With HSE06, we obtain for Mo substituting for Ge in rutile germanium oxide (charge +1, spin 1/2, about D2h symmetry, nucleus: O with 2 Ge at 1.91 to 1.92 Å and 1 Mo at 1.92 Å, 1.92 Å from the atom with the most spin, mean of 2 alike) an isotropic ¹⁷O hyperfine constant A_iso of 2.71 MHz, a ¹⁷O dipolar hyperfine coupling T (A∥ = a_iso + 2T) of 1.30 MHz, a nuclear quadrupole coupling constant of ¹⁷O of 4.74 MHz, a quadrupole asymmetry parameter of 0.30, an atomic spin population (Voronoi partitioning) of -0.006 electrons and a s contribution to the site's PAW-sphere spin magnetisation of -0.001 electrons.

With PBEsol, we obtain for Cl diffusion along the coincidence interface of W(001) with TiN(001) (coincidence-site match of 8:9 surface cells, θ = 45°, TiN strain -0.2%, -0.2%) (remark: the same calculation in r2SCAN missed its lab check; an idealized interface) an activation energy Q for diffusion parallel to [010], incl. any defect formation of 2.77 eV.

With r2SCAN+rVV10, we obtain for anatase TiO₂(001) after O-to-Br exchange of 7.0 O atoms/nm² (2 Br per O removed), starting from the clean surface (A = 1.28 nm² per surface cell) (remark: a rebuilt layer, which a real surface needn't reach; the starting surface has a lower form) a number of broken back bonds per cell of 2.

With HSE06, we obtain for Ge on Al's site next to a vacancy of N in wurtzite AlN [P63mc] (charge -1, spin 1/2, about Cs symmetry, nucleus: Al with 4 N at 1.89 to 1.90 Å, 3.27 Å from the atom with the most spin, mean of 2 alike) (remark: this charge is never the stable one) an atomic spin population (Voronoi partitioning) of 0.006 electrons, a s contribution to the site's PAW-sphere spin magnetisation of 0.002 electrons and an atomic p spin population ρp (PAW sphere) of 0.003 electrons.

With optB86b-vdW on r2SCAN geometries, we obtain for vacancy-mediated migration of Sc in moly disilicide [I4/mmm] (at a Mo lattice site with a paired Mo vacancy, rich limits bounded by the pure elements or by spontaneously forming vacancies, no competing compounds included) (remark: the same calculation in r2SCAN missed its lab check; may not be converged with the cell's size; an upper bound; diffusion in real samples may be far faster) a Mo-rich activation energy for diffusion via equilibrium vacancies of 9.32 eV and a Si-rich activation energy for diffusion via equilibrium vacancies of 7.95 eV.

With optB88-vdW//rev-vdW-DF2, we obtain for Al(CH₃)₂Cl* dissociation to Al(CH₃)₂* and Cl* on the Al/Rh-terminated RhAl(110) surface at a preadsorbed CH₃ coverage of 7.9 nm⁻² (lateral cell area: 1.01 nm²) (remark: the same calculation in rev-vdW-DF2 missed its lab check on clean surfaces' barriers; the saddle has no imaginary mode on a rigid slab; the layer rearranges into a higher form than its reference, and a lower one may exist) a forward activation barrier from the adsorbed reactant of 2.31 eV and an apparent activation barrier, referenced to the gas-phase reactant of 1.60 eV.

With r2SCAN-D4/SMD//B3LYP-D4, we obtain for the aqueous cleavage of the Hf-O bond of Hf(OH)3-OHf(OH)3 (a cluster model of HfO2) by two HF (3 further explicit waters, etchant at 1 mol/L, its parts already together, a path on which the metal first binds the new group) (remark: this method missed its lab check; includes the metal's uptake of water; the metal may hold too few waters; forms with a further bridge, which can be much lower, were left out) a Gibbs free energy change ΔG on going from the separated reactants to the second TS (Hf–F bond formation) at 25 °C of -121.6 kJ mol⁻¹.

Calculations on an O vacancy (3.9 Å into the orthorhombic Hf0.5Zr0.5O2 from the electrode's outer plane that the polarization points towards; nearest its centre are Hf at 1.9 Å, Zr at 2.0 Å and Hf at 2.1 Å) in a stack of orthorhombic Hf0.5Zr0.5O2 between TiN(111) electrodes with 5.6 more O per nm² with PBEsol on r2SCAN geometries (remark: atoms' shifts narrowly missed their lab check; one small model of the interface; the oxide has a head-to-head domain wall) yield an initial-state ΔBE(O 1s) due to the defect (single atom, 3rd highest ΔBE of 3 site types 2.6 Å from defect center) of 0.03 eV, a defect-induced ΔEB(O 1s) (initial state, one atom 2.6 Å from the defect center, 2nd highest of 3 distinct values there) of 0.11 eV, a defect-induced chemical shift of the oxygen 1s binding energy (initial state, one atom, highest value among 3 environments at 2.6 Å from the defect centre) of 0.18 eV, an initial-state shift in the 3d binding energy of one zirconium atom caused by the defect centered 2.9 Å away of -0.18 eV, an initial-state shift in the 1s binding energy of one oxygen atom caused by the defect centered 3.0 Å away of -0.01 eV and an initial-state shift in the 1s binding energy of one oxygen atom caused by the defect centered 3.1 Å away of 0.04 eV.

With HSE06 on r2SCAN geometries, we obtain for orthorhombic Pmc2₁ MgZnO₂ with Cl at 1.3×10²¹ cm⁻³ on 3.12% of O sites (ordered alloy, periodic array of neutral dopants, site beside 2 Mg and 2 Zn, at the undoped r2SCAN lattice, site symmetry m, no spin-orbit coupling) (remark: not checked against measurements; another form is close in energy, and other methods may prefer it) a dopant scattering strength for electrons 1.26 eV from the band edge at scattering vector 0.74 Å⁻¹, as rms matrix element times cell volume of 14 eV Å³.

With ωB97M-V/SMD//B3LYP-D4, we obtain for the second transition structure along the aqueous reaction pathway for F⁻-mediated Si–Ge scission in SiGe modeled as a Si(GeH₃)(OH)₂-GeH₃ cluster (no further explicit waters, etchant at 1 mol/L, associative path; at this point: Si-Ge breaks) a Wiberg index of the scissile Si–Ge bond to the leaving group of 0.35, a charge of the central Si in Knizia's intrinsic atomic orbital scheme of 1.50 e and a partial charge on the leaving germanium from intrinsic atomic orbital analysis of -0.28 e.

Calculations on W substituting for Hf paired with S substituting for O in monoclinic hafnium dioxide [P2₁/c] (lowest-energy configuration for each charge state) with r²SCAN (remark: its two charges lie on unlike sites or axes; not checked against measurements) yield a (0/+1) CTL above the VBM of 2.54 eV, a pressure coefficient of ε(+1/0) − EV of -55 meV/GPa and a ∂(E_CBM − ε(+1/0))/∂P of 60 meV/GPa.

Calculations on the recoil ejection of InF from the surface of amorphous InGaZnO₄ with 2 F substituted for each O at 7.7 per nm², from the bare surface (kick along the outward normal to the group InF as a whole with ligands that it shared with its neighbours, which has 2 In-O, 3 In-F and 1 F-Zn bonds to the surface and whose In lies 1.78 Å below the highest atom, 1.16 nm² cell at 0 K, one trajectory after a recoil of 9.486 eV, the departing fragment being the kicked atoms with any ligands that hung on them, less any that have broken away) with r2SCAN molecular dynamics (remark: may be off, as the trajectory didn't conserve energy well; a learned potential made the glass) yield a Δz_frag at t = 157.57 fs of 3.51 angstrom, a Δz_frag at t = 214.37 fs of 4.02 angstrom and a Δz_frag at t = 289.99 fs of 4.52 angstrom.

Calculations on Ag substituting for Si in beta-carborundum (3C polytype, charge -1, spin 1, about C3v symmetry, nucleus: Si with 4 C at 1.84 to 1.90 Å, 1.84 Å from the atom with the most spin, mean of 6 alike) with r2SCAN on HSE06 geometries (remark: the isotropic part lacks core polarization) yield a ²⁹Si isotropic hyperfine coupling constant of 7.61 MHz and an anisotropic part b of the silicon-29 hyperfine interaction (where A∥ = a + 2b) of -0.27 MHz.

Calculations on an O atom (bonded to 2 In and 1 Ga; 2.46 Å from the defect) at interstitial H (charge -1; as a hydroxyl; nearest metals Ga at 2.4 Å, In at 2.6 Å, Ga at 2.7 Å, Ga at 2.9 Å and Ga at 2.9 Å) in amorphous In-Ga oxide (In:Ga = 1:5) with r²SCAN (remark: not checked against measurements; a learned potential made the glass; metals trap two of the electrons, and in HSE06 such forms are almost never as stable as charge +1; without the cell's charged background, about 0.2 eV higher per unit of positive charge; with the core hole its sign may differ) yield an initial-state chemical shift of the O 1s binding energy from its mean in the defect-free film of -0.56 eV and an initial-state O 1s core-level shift (CLS) from the same atom's binding energy in the pristine structure of -0.11 eV.

Calculations on the reaction Al-O + HBr → Al-Br + H-O of one molecule with one Al-O bond in vitreous Al₂SiO₅ (at one 1.92 Å bond selected for low transition-state and product energies, attacked Al coordinated by 5 O, leaving O by 3 Al, Al–O–Al angles of 124° and 127° to the breaking bond) with transition-state theory on r2SCAN+rVV10 (remark: not checked against measurements; a learned potential made the glass; the search is unsure in glasses with a metal; no tunnelling or back reaction) yield a log10 of the rate constant in s⁻¹ from the pre-reaction complex at 400 °C of 9.9, a log10 of the reaction rate per bond in s⁻¹ at 400 °C, in equilibrium with the gas at 1 bar of 6.8, a log10 of the rate constant in s⁻¹ from the pre-reaction complex at 900 °C of 11.1 and a log10 of the reaction rate per bond in s⁻¹ at 900 °C, in equilibrium with the gas at 1 bar of 6.3.

Calculations on the aqueous cleavage of the Si-O bond of Si(OSiH3)(OH)2-OH (a cluster model of SiO2) by H3PO4 with H3O⁺ (3 further explicit waters, etchant at 1 mol/L, its parts already together, associative path) with LC-ωPBE-D3(BJ)/SMD//B3LYP-D4 (remark: this method missed its lab check) yield an overall free-energy barrier ΔG‡ (25 °C, largest climb from the reactants or any earlier minimum) of 65.3 kJ mol⁻¹ and a log10 k (Eyring, per bond, k in s⁻¹, 25 °C, 1 M preassociated etchant) of 1.4.

With r2SCAN+rVV10//rev-vdW-DF2, we obtain for CH₃CH₂I* dissociation to C₂H₅* + I* on CO/Rh(111) with 9.9 CO species/nm² (lateral cell area: 1.01 nm²) (remark: the same calculation in rev-vdW-DF2 missed its lab check on clean surfaces' barriers; the slab's lower magnetic state isn't used) a forward activation barrier from the adsorbed reactant of 0.89 eV, an activation energy of the reverse reaction from the separately adsorbed products of 1.24 eV and a change in transition-state energy from the clean surface, with both energies relative to the gas of 0.88 eV.

Calculations on the reaction CH3CH2CH2CH3* → CH3CH2CH2CH2* + H* on Al-terminated Ni2Al3(10-11) with harmonic transition-state theory on r2SCAN+rVV10//rev-vdW-DF2 (remark: the same calculation in rev-vdW-DF2 missed its lab check on barriers) yield a log10 k_fwd (s⁻¹) at 200 °C of 0.5, a log10 k_fwd (s⁻¹) at 300 °C of 2.5, a log10 k_fwd (s⁻¹) at 400 °C of 3.9, a log10 of the reverse reaction rate per site in s⁻¹ at unit coverages and 300 °C of -1.4 and a log₁₀ of the surface reaction probability per collision from the gas phase at 300 °C of -9.5.

With PBEsol ΔSCF on r2SCAN+rVV10 geometries, we obtain for a surface Si atom (bonded to 3 N, and to O of the adsorbate; 0.4 Å above the adsorbate-free surface's top heavy atom; one of 2 alike) beside intact adsorbed O3 on clean β-Si₃N₄(10-10) surface (areal coverage of 0.76 per square nanometer) (remark: its lab check passed, but had no case like this; a bond of the surface opens) a Si 2p3/2 binding energy (referenced to the vacuum level of the adsorbate-free surface, calibrated to one measured line) of 107.60 eV and a Si 2p3/2 binding energy shift relative to the substrate peak of 0.33 eV.

With HSE06 on r2SCAN+rVV10 geometries, we obtain for a bilayer of GaSe-type GaInS2 (S-Ga-In-S from the bottom) on GaSe in AbbA BccB stacking (anion positions in capital letters, lowest plane first, strained to remove the lattice mismatch) (remark: not checked against measurements) a valence band edge vs. the vacuum level above the top surface (at 0.14 of the way along Γ→K) of -6.569 eV, a proportion of the valence-band-edge state localised in layer 1 from the bottom of 71 %, a proportion of the valence-band-edge state localised in layer 2 from the bottom of 29 %, a conduction band minimum at Γ relative to the top vacuum level of -4.311 eV, a CBM weight on layer 1 from the bottom of 9 % and a CBM weight on layer 2 from the bottom of 91 %.

With harmonic transition-state theory on r2SCAN+rVV10//rev-vdW-DF2, we obtain for the reaction SiHBr3* → SiHBr2* + Br* on Si-terminated HfSi(210) (axes b < c < a) (remark: the same calculation in rev-vdW-DF2 missed its lab check on barriers; the barrier may be too low, as DFT didn't follow the whole path; it probably has a faster way to split) a log10 k_fwd (s⁻¹) at 200 °C of 11.0, a log10 k_fwd (s⁻¹) at 300 °C of 11.2, a log10 k_fwd (s⁻¹) at 400 °C of 11.4, a log10 of the reverse reaction rate per site in s⁻¹ at unit coverages and 300 °C of 2.6 and a log₁₀ of the surface reaction probability per collision from the gas phase at 300 °C of 0.0.

With PBEsol on HSE06 geometries, we obtain for Hf substituting for Si paired with Al substituting for Si in alpha-quartz silicon(IV) oxide [P3₂21] (charge 0, spin 1/2, about C1 symmetry, nucleus: Si with 4 O at 1.60 to 1.62 Å, 5.46 Å from the atom with the most spin) (remark: HSE06, which gave the structure, may spread the hole too far) an atomic spin population (Voronoi partitioning) of 0.000 electrons.

Calculations on interstitial O near SiO₂ on Si-strained Si₀.₇₅Ge₀.₂₅(001) (3.7 Å inward from interface 2 in amorphous SiO₂, bonded to 1 O + 1 Si at q = 0 and to 2 Si at q = -2) with TASK (remark: one site in one model; one charge is only metastable; its depth differs with its charge; the same calculation in HSE06 missed its lab check) yield a 0/-1 CTL relative to the Si₀.₇₅Ge₀.₂₅ VBM of -0.91 eV.

With PBEsol with a finer k-mesh on r2SCAN+rVV10 geometries, we obtain for a wurtzite Al₀.₆₇Sc₀.₃₃N(0001) capacitor with short-circuited Mo(110) electrodes (8 cation planes thick, ordered alloy with zigzag chains of the rarer cation, bcc Mo strained to fit the film, single domain, with 1/3 F added for each outermost cation at its top interface, at the top electrode) (remark: the same calculation in r2SCAN+rVV10 missed its lab check; an interface reacted; includes any change in the interface's bonding) a ΔφBn on switching P from pointing toward the electrode to pointing away from it of -0.27 eV.

Calculations on CH₂OH* on dmbd-precovered Ru(0001) (1.3 dmbd/nm²) (1.59 nm² cell, dmbd: 2,3-dimethylbutadiene) with optB88-vdW//rev-vdW-DF2 (remark: the same calculation in rev-vdW-DF2 missed its lab check on clean surfaces) yield a ΔEf (vs. CH₄(g), H₂O(g), H₂(g)) of 0.88 eV.

Calculations on gaseous ScCp2(SiH3)⁻ (doublet, anion of: bis(cyclopentadienyl)(silyl)scandium) with ωB97X-D3(BJ) yield a ZPE of 5.172 eV.

Calculations on Zn_4 cluster on TiN(111) with O at 100% of the next-layer N sites (minimum-energy configuration found, non-reacted with the surface) with PBEsol (remark: the same calculation in r2SCAN+rVV10 missed its lab check; a larger cell may hold a lower, longer shape; an idealized termination) yield a −E_form per atom of the adsorbed cluster, relative to isolated adatoms (positive = stable) of 0.79 eV, a dissociation energy for loss of one atom as an isolated adatom of 0.88 eV, a per-atom energy with the bulk metal as zero of 0.73 eV, a per-atom atomisation energy of the adsorbed cluster into gas-phase atoms, leaving the clean slab of 0.85 eV and a reaction energy for dissociation into adsorbed fragments of 2 and 2 atoms of 0.87 eV.

Calculations on the aqueous reaction Si(NHSiH₃)(OH)₂-NHSiH₃ + HF₂⁻ (Si–N scission, SiN_x cluster model) (explicit solvation by 3 further H2O, 1 mol dm⁻³ etchant, by an associative mechanism) with PBE0-D3(BJ)/SMD//B3LYP-D4 (remark: this method missed its lab check) yield a Gibbs energy ΔG of the Si–N bond-breaking transition state TS3 at 25 °C referenced to infinitely separated reactants of 15.6 kJ mol⁻¹.

Calculations on one Ar atom in vitreous Ta₃N₅ with r2SCAN+rVV10 (remark: not checked against measurements; a learned potential made the glass; in some cells counted from a lower form of the glass) yield a median lowest-site insertion energy E_ins (5 cells, free-gas reference, negative = bound) of 1.40 eV and a zero-point-corrected solution energy at the lowest-energy site (gas-phase reference, negative when bound, median over 5 cells) of 1.43 eV.

Calculations on an O atom (of a hydroxyl; neighbours In at 2.19 Å (which has 6 O), In at 2.32 Å (5 O), In at 2.41 Å (6 O); H at 0.985 Å; 0.98 Å from the defect) at two interstitial H from a split H2 (charge 0; as one H on metal and a hydroxyl; the metals nearest to either H are Zn at 1.7 Å, Zn at 2.0 Å, In at 2.5 Å, In at 2.6 Å and In at 2.6 Å) in amorphous In-Ga-Zn oxide (In:Ga:Zn = 5:1:3) with HSE06 on r2SCAN geometries (remark: such values missed their lab check; a learned potential made the glass) yield a C_Q(¹⁷O) of -4.81 MHz and a η (EFG) of 0.41.

Calculations on an In atom (with a share of the trapped electrons; neighbours O at 2.15, 2.16 and 2.35 Å; nearest metal Ga at 2.74 Å; 1.79 Å from the defect) at an O vacancy (charge 0; the missing O was bonded to 1 In and 2 Ga; nearest metals Ga at 1.8 Å, In at 1.8 Å, Ga at 2.8 Å, Ga at 3.3 Å and Zn at 3.3 Å) in amorphous In-Ga-Zn oxide (In:Ga:Zn = 1:3:2) with r2SCAN ΔSCF (remark: not checked against measurements; a learned potential made the glass) yield an In 3d XPS binding energy shift vs. the mean over In atoms in the defect-free film of -0.25 eV.

Calculations on Mn substituting for La in hexagonal lanthanum(III) oxide (charge 0, spin 2, about C1 symmetry, nucleus: O with 1 Mn at 1.89 Å and 3 La at 2.41 to 2.53 Å, 1.89 Å from the atom with the most spin, mean of 2 alike) with HSE06 yield an isotropic ¹⁷O hyperfine constant A_iso of -0.31 MHz, a ¹⁷O dipolar hyperfine coupling T (A∥ = a_iso + 2T) of 2.44 MHz, a nuclear quadrupole coupling constant of ¹⁷O of -2.87 MHz, a quadrupole asymmetry parameter of 0.49, an atomic spin population (Voronoi partitioning) of 0.035 electrons and an atomic p spin population ρp (PAW sphere) of 0.011 electrons.